1. reaction Rh(C2H4)2(Cp)* → Rh(C2H4)(Cp)* + C2H4* on Rh(211) precovered with 11.2 H per nm², lateral cell area: 1.78 nm²: rev-vdW-DF2 (remark: this method missed its lab check on clean surfaces' barriers; an adsorbate's ring lies on the surface, and has nearly left its metal; an adsorbed state may be short-lived; further bonds break past the saddle) Ea from the adsorbed reactant 0.01 eV
2. Al (Fm-3m, #225), random substitution of aluminum by sulfur, concentration of 12.0 per 100 host sites, no thermal vibrations, isotropic average: LDA + Kubo-Greenwood on PBEsol geometries (remark: the lattice partly rebuilt itself on relaxing; a cell changed shape, which a film might not allow) residual (zero-temperature) resistivity 48.9 micro-ohm cm, specific residual resistivity of the defects ρ0/c 4.1 μΩ cm per % of sites
3. reaction Si2H6* → SiH3SiH2* + H* on Si-terminated NiSi2(111) precovered with 5.2 CH2CHCH2 per nm², lateral cell area: 1.15 nm²: harmonic transition-state theory on r²SCAN+rVV10//rev-vdW-DF2 (remark: the same calculation in rev-vdW-DF2 missed its lab check on clean surfaces' barriers; the surface itself rearranges; the layer rearranges into a higher form than its reference, and a lower one may exist; the layer has a lower arrangement that the search missed; counts from the reactant's rearranged layer; the search may have missed a lower arrangement of the layer) base-10 logarithm of the per-site reverse rate constant in s⁻¹ at 300 °C and unit coverages -1.3
4. beta-Si3N4 (P63/m), Mg on Si's site next to Si on N's site, on the N site with 3 Si neighbours at a mean 1.74 Å, net spin 0 μB at charge +3 and 1 μB at charge +2: HISS (remark: it has rearranged away from the named sites; such values missed their lab check) E_rel (q = +3, from the q = +2 geometry) 1.10 eV, E_rel (q = +2, from the q = +3 geometry) 1.21 eV